| crystal | symmetry | case | method | remark | surface energy [J m-2] | experiment |
|---|---|---|---|---|---|---|
| orthorhombic Ca3GaAl2Sb | Imm2, #44 | (100) facet, 8.6 Å thick film | LDA | doubtful: it includes the strain energy of another functional's geometry | 0.88 | - |
| cotunnite-type ThS2 | - | (001) facet, 4.3 Å thick film | PET-MAD-S 1.6 (machine-learned potential) | - | 0.31 | - |
| tetragonal Na5SrCaP3 | I-4m2, #119 | (100) facet, 5.0 Å thick film | rSCAN | doubtful: it includes the strain energy of another functional's geometry | 0.37 | - |
| rock salt NaCl | - | (110) facet, 6.0 Å thick film | PBE+rVV10L | doubtful: it includes the strain energy of another functional's geometry | 0.42 | NaCl (Fm-3m): surface energy = 0.3 J/m² (in air, splitting) |